Sn4S3Te (Cmmm), at a pressure of 2 GPa | r2SCAN meta-GGA | longest center-to-vertex distance in the Te coordination polyhedron 3.051 Å | relative change in volume ΔV/V0 -3.567 %